Q: What does r²SCAN on r²SCAN+rVV10 geometries give for 2H-MoS2 (P63/mmc) with a substitutional Br_S density of 3.7×10²⁰ cm⁻³ (1% of the S sublattice) (bulk layered crystal, periodic array of neutral dopants, at the undoped r2SCAN+rVV10 lattice, site symmetry m, no spin-orbit coupling) (remark: not checked against measurements; another form is close in energy, and other methods may prefer it)?
A: The separation of the K conduction valley above the conduction band edge in the pristine host is 0.064 eV and the change upon doping in the energy offset of the K conduction valley from the CBM is 0.022 eV.

Q: What does r²SCAN on r²SCAN+rVV10 geometries give for 2H-MoS2 (P63/mmc) with C on 2.08% of the S sites (7.7×10²⁰ cm⁻³) (bulk layered crystal, periodic array of neutral dopants, at the undoped r2SCAN+rVV10 lattice, no spin-orbit coupling) (remark: not checked against measurements)?
A: The separation of the K conduction valley above the conduction band edge in the pristine host is 0.065 eV and the change upon doping in the energy offset of the K conduction valley from the CBM is -0.086 eV.